The band of the rock of GeH3 bonded to Si (mixed with the motion of the slab's own bonds; 2 modes per cell) at the reacting site after the step GeH4(g) → GeH3* + H* (at the two atoms of one dimer (bare Si and bare Si)) on clean (2 × 1) Si(001) surface (2.4 nm² surface cell) was studied in r²SCAN+rVV10 (remark: the product may have lower forms), where its intensity-weighted band center in the harmonic approximation equals 476 cm⁻¹ and its harmonic wavenumber with deuterium substituted for hydrogen equals 390 cm⁻¹.

Within HSE06 at r²SCAN's lattice, a C–N defect pair (C_O–N_O) in quartz (silicon(IV) oxide) (#154) (charge +1, C1 symmetry, local vibrational mode: the 2nd highest of 2, in a phonon gap) (remark: its lab check passed, but had no case like this; may lie within the host's longitudinal optical band) is found to have a vibrational frequency in the harmonic approximation of 917 cm⁻¹.